Within r2SCAN+rVV10, wurtzite-type AlN with calcium substituted on 16.7% and zirconium on 16.7% of the cation sites ((0001) film, 0% epitaxial strain, one Al₃₂Ca₈Zr₈N₄₈ SQS supercell) (remark: not checked against measurements) is found to have a lattice constant a of 3.306 Å and a lattice constant c of 5.147 Å.

Within r2SCAN, Mg-Ti codoped zincblende AlN with 12.5% and 12.5% of the cations replaced, respectively (0 GPa, Al₃₆Mg₆Ti₆N₄₈ quasirandom supercell, single configuration) (remark: not checked against measurements) is found to have a lattice constant a of 4.438 Å.

Within LDA, planar-constrained hexagonal h-AlN with 8.33% of the cations replaced by Ca and 8.33% by Si (0 GPa, Al₄₀Ca₄Si₄N₄₈ quasirandom supercell, single configuration) (remark: not checked against measurements) is found to have a lattice constant a of 3.325 Å and a lattice constant c of 4.142 Å.

Within PBEsol, zinc-blende-type Al₀.₆₇Sc₀.₃₃N alloyed with Gd at a cation fraction of 8.33% (0 GPa, Al₂₈Sc₁₆Gd₄N₄₈ quasirandom supercell, single configuration) (remark: not checked against measurements) is found to have a lattice constant a of 4.605 Å.